nickel ultraphosphate (NiP₄O₁₁) [P2₁/c, No. 14] / r2SCAN+U / average net Bader charge per Ni atom: 1.51 e / average net Bader charge per P atom: 3.88 e / average net Bader charge per O atom: -1.55 e
Pd₁₂Ag₆Se [R-3, No. 148] / DFT (r2SCAN) / average net Bader charge per Pd atom: -0.06 e / average net Bader charge per Ag atom: 0.14 e / average net Bader charge per Se atom: -0.09 e
AgGeF₆ [P-1, No. 2] / DFT (r2SCAN) / average net Bader charge per Ag atom: 1.37 e / average net Bader charge per Ge atom: 2.80 e / average net Bader charge per F atom: -0.70 e
HfCoAs [Pnma, No. 62] / DFT (r2SCAN) / average net Bader charge per Hf atom: 1.58 e / average net Bader charge per Co atom: -0.34 e / average net Bader charge per As atom: -1.24 e